Calculated properties

diamond cubic Si, Al_Si–Bi_Si, charge 0, atom: Bi with 3 Si at 2.61 Å and 1 Al at 2.66 Å, part of the defect; PBEsol ΔSCF on r2SCAN geometries (remark: such values missed their lab check, which had only other elements; one k-point can split like atoms by about 0.3 eV; the frozen core may make Bi's shifts too large); Bi 4f core-level binding energy shift relative to substitutional Bi on the Si site in charge state +1: -0.56 eV